{"formula": "YSc2RhPd2Sn3", "sg": "Amm2, #38", "xc": "r²SCAN", "mean Bader effective charge QB of Y [e]": 1.66, "mean Bader effective charge QB of Sc [e]": 1.59, "mean Bader effective charge QB of Rh [e]": -1.21, "mean Bader effective charge QB of Pd [e]": -1.44, "mean Bader effective charge QB of Sn [e]": -0.25}
{"formula": "L21 Co2CrSi", "xc": "r²SCAN", "mean Bader effective charge QB of Co [e]": -0.43, "mean Bader effective charge QB of Cr [e]": 0.80, "mean Bader effective charge QB of Si [e]": 0.06}
{"formula": "Pu2Ni2Sn", "sg": "P4/mbm", "xc": "r²SCAN", "mean Bader effective charge QB of Pu [e]": 1.11, "mean Bader effective charge QB of Ni [e]": -0.82, "mean Bader effective charge QB of Sn [e]": -0.57}
{"formula": "Sr2SiS4", "sg": "P2_1/m, #11", "xc": "r²SCAN", "mean Bader effective charge QB of Sr [e]": 1.58, "mean Bader effective charge QB of Si [e]": 2.71, "mean Bader effective charge QB of S [e]": -1.47}
{"formula": "MnPd5Zn4", "sg": "P4/mmm", "xc": "r²SCAN", "mean Bader effective charge QB of Mn [e]": 0.80, "mean Bader effective charge QB of Pd [e]": -0.53, "mean Bader effective charge QB of Zn [e]": 0.46}
{"formula": "Y4Rh2Ga", "sg": "R-3m, #166", "xc": "r²SCAN", "mean Bader effective charge QB of Y [e]": 1.51, "mean Bader effective charge QB of Rh [e]": -2.37, "mean Bader effective charge QB of Ga [e]": -1.28}
{"formula": "ScCu8In3", "sg": "R3m, #160", "xc": "r²SCAN", "mean Bader effective charge QB of Sc [e]": 1.58, "mean Bader effective charge QB of Cu [e]": -0.29, "mean Bader effective charge QB of In [e]": 0.25}
{"formula": "6H-perovskite Ba3GdRu2O9", "xc": "r²SCAN", "mean Bader effective charge QB of Ba [e]": 1.61, "mean Bader effective charge QB of Gd [e]": 2.10, "mean Bader effective charge QB of Ru [e]": 1.94, "mean Bader effective charge QB of O [e]": -1.20}
{"formula": "Rb2BeI4", "sg": "P2_1/m, #11", "xc": "r2SCAN+rVV10", "mean Bader effective charge QB of Rb [e]": 0.84, "mean Bader effective charge QB of Be [e]": 1.62, "mean Bader effective charge QB of I [e]": -0.82}
{"formula": "C13H10N2O2", "sg": "P-1, #2", "xc": "r2SCAN+rVV10", "mean Bader effective charge QB of C [e]": 0.28, "mean Bader effective charge QB of H [e]": 0.15, "mean Bader effective charge QB of O [e]": -1.24, "mean Bader effective charge QB of N [e]": -1.29}
{"formula": "La6BiP2Te3", "sg": "C2/m, #12", "xc": "r2SCAN+rVV10", "mean Bader effective charge QB of La [e]": 1.57, "mean Bader effective charge QB of Bi [e]": -1.56, "mean Bader effective charge QB of P [e]": -1.91, "mean Bader effective charge QB of Te [e]": -1.35}
{"formula": "Sc2Zn15In2", "sg": "R-3m, #166", "xc": "r²SCAN", "mean Bader effective charge QB of Sc [e]": 1.51, "mean Bader effective charge QB of Zn [e]": -0.18, "mean Bader effective charge QB of In [e]": -0.13}